Calculations on the band of the O-H stretch of OH bonded to Si (one mode per cell) at the reacting site after the step O-H* + SiMe3Cl → O-SiMe2Cl* + CH4 on low-cristobalite SiO₂(101) (single-silanol coverage: 4.9 nm⁻²) (1.6 nm² surface cell) with rev-vdW-DF2 (remark: the product may have lower forms) yield a mean length of the stretching bonds of 0.975 Å.